Q: What does PBEsol give for Hf5ZrAl2C2 (Amm2)?
A: The formation energy is -0.6 eV atom⁻¹.